Simulation summary

Q: What does r2SCAN give for In₅Al₂GaN₈ [Cm, monoclinic]?
A: The maximum phonon frequency at Γ (simulation cell) is 714.0 cm⁻¹ and the E_mix (ref. In₅Al₃N₈ and In₅Ga₃N₈, both Cm) is 0.759 meV per atom.

Q: What does HSE06 give for MgCu₂InGaS₅ [Cm, monoclinic]?
A: The maximum phonon frequency at Γ (simulation cell) is 395.9 cm⁻¹ and the E_mix (ref. MgCu₂In₂S₅ and MgCu₂Ga₂S₅, both Cm) is 3.756 meV per atom.

Task: estimate the HSE06 result for BaCa₂Zn₃O₃S₃ [R3, rhombohedral].
Answer: maximum phonon frequency at Γ (simulation cell) 534.2 cm⁻¹ and E_mix (ref. BaZnOS and CaZnOS, both P3m1) -3.441 meV per atom

Task: estimate the r2SCAN+D3(BJ) result for Sn₇GeAs₈Se₈ [P2, monoclinic].
Answer: maximum phonon frequency at Γ (simulation cell) 286.9 cm⁻¹ and E_mix (ref. GeAsSe and SnAsSe, both Pnna) 3.515 meV per atom

Task: estimate the PBEsol result for ZnCdSe₂ [Cmmm, orthorhombic].
Answer: maximum phonon frequency at Γ (simulation cell) 222.0 cm⁻¹ and E_mix (ref. CdSe and ZnSe, both P42/mnm) 8.568 meV per atom

Q: What does PBEsol give for Sr₂Mg₄BiSb₃ [Amm2, orthorhombic]?
A: The maximum phonon frequency at Γ (simulation cell) is 298.6 cm⁻¹.

Q: What does BEEF-vdW give for Cr₂NiPtN [P4/mmm, tetragonal] (remark: doubtful)?
A: The maximum phonon frequency at Γ (simulation cell) is 639.3 cm⁻¹.

Task: estimate the MACE-MPA-0 (machine-learned potential) result for BaMgAl2Ga [F222].
Answer: maximum phonon frequency at Γ (simulation cell) 293.1 cm⁻¹ and E_mix (ref. BaMgGa₃ and BaMgAl₃, both I4̄m2) 26.72 meV per atom

Q: What does r2SCAN give for K₄Pd₂S₃O₃ [Cm, monoclinic]?
A: The maximum phonon frequency at Γ (simulation cell) is 452.3 cm⁻¹ and the E_mix (ref. K₂PdO₃ and K₂PdS₃, both C2/m) is 85.44 meV per atom.

Q: What does MACE-MPA-0 (machine-learned potential) give for CoCuSn₂ [P3̄m1, trigonal]?
A: The maximum phonon frequency at Γ (simulation cell) is 209.4 cm⁻¹.

Q: What does r2SCAN give for Nb3Ir [Pm-3n]?
A: The maximum phonon frequency at Γ (simulation cell) is 303.4 cm⁻¹, the polycrystalline Poisson's ratio ν (Hill average) is 0.295, the longitudinal sound velocity vl (polycrystalline) is 5.790 km/s, the polycrystalline transverse sound velocity is 3.120 km/s and the ΘD (elastic) is 402.8 K.
Measurements on Nb3Ir (Pm-3n) find a Debye temperature of 377 K (A15).

Task: estimate the HSE06 result for Rb₂MnGeS₄ [I4̄2m, tetragonal] (lattice parameters set to Rb₂MnSnS₄ values).
Answer: maximum phonon frequency at Γ (simulation cell) 389.9 cm⁻¹ and largest on-site spin moment 4.549 μB